Computed values

LuCuSb2 (P4/nmm) (r2SCAN structure) was studied in PBEsol + Boltzmann transport with a constant mean free path (remark: not checked against measurements), where its [ρ(B) − ρ(0)]/ρ(0) (orbital, B ⊥ J, mean of three axes, Bλ = 100 T nm) equals 3.2 %, its [ρ(B) − ρ(0)]/ρ(0) (orbital, B ⊥ J, mean of three axes, Bλ = 1000 T nm) equals 65 %, its three-axis-averaged longitudinal orbital magnetoresistance at Bλ = 100 T·nm equals 2.0 % and its three-axis-averaged longitudinal orbital magnetoresistance at Bλ = 1000 T·nm equals 31 %.

substitutional Cl on the O site in amorphous In-Zn-O (In:Zn = 1:3) (O site originally coordinated by three Zn at 1.97, 1.99 and 2.06 Å and one In at 2.22 Å) was studied in r2SCAN meta-GGA (remark: a learned potential made the glass; not checked against measurements; one site in one model), where its ΔE for filling V_O with ½Cl$_2$ (q = 0 → +1, E$_F$ = E$_{CBM}$, negative if favorable) equals -3.16 eV and its ΔE for filling V_O with ½Cl$_2$ (q = +2 → +1, E$_F$ = E$_{CBM}$, negative if favorable) equals -2.33 eV.